Computed values

[a learned potential (on structures that it relaxed and DFT didn't)] NaCrTiO₄ in Pmmn, No. 59, ion: Na, by: vacancy, directions: 1: Na vacancy migration barrier along the lowest-energy path (machine-learning potential) = 0.11 eV